{"formula": "NaMgScCl6", "sg": "P-31c", "xc": "r2SCAN+rVV10", "electric field gradient (EFG) Vzz at chlorine nuclei [×10²¹ V/m²]": -5.95, "quadrupole asymmetry parameter for chlorine": 0.31, "unsigned quadrupole coupling constant (QCC) of Cl [MHz]": 11.8, "highest nuclear quadrupole resonance frequency of chlorine [MHz]": 5.97}
{"formula": "Cu1 La1 S1 Se2 Sn1", "sg": "Cmcm", "xc": "DFT (r2SCAN)", "electric field gradient (EFG) Vzz at lanthanum nuclei [×10²¹ V/m²]": -6.80, "quadrupole asymmetry parameter for lanthanum": 0.16, "unsigned quadrupole coupling constant (QCC) of La [MHz]": 33.9, "highest nuclear quadrupole resonance frequency of lanthanum [MHz]": 7.24, "electric field gradient (EFG) Vzz at copper nuclei [×10²¹ V/m²]": 1.06, "quadrupole asymmetry parameter for copper": 0.71}
{"formula": "CsSrLaBr6", "sg": "P-31c", "xc": "r2SCAN+rVV10", "electric field gradient (EFG) Vzz at cesium nuclei [×10²¹ V/m²]": 1.77, "quadrupole asymmetry parameter for cesium": 0.00, "unsigned quadrupole coupling constant (QCC) of Cs [MHz]": 0.147, "highest nuclear quadrupole resonance frequency of cesium [MHz]": 0.031, "electric field gradient (EFG) Vzz at strontium nuclei [×10²¹ V/m²]": 0.21, "quadrupole asymmetry parameter for strontium": 0.00}
{"formula": "In1 Sc1 Zr2", "sg": "P4/mmm", "xc": "DFT (r2SCAN)", "electric field gradient (EFG) Vzz at scandium nuclei [×10²¹ V/m²]": -1.22, "quadrupole asymmetry parameter for scandium": 0.00, "unsigned quadrupole coupling constant (QCC) of Sc [MHz]": 6.51, "highest nuclear quadrupole resonance frequency of scandium [MHz]": 1.40, "electric field gradient (EFG) Vzz at zirconium nuclei [×10²¹ V/m²]": -0.94, "quadrupole asymmetry parameter for zirconium": 0.81}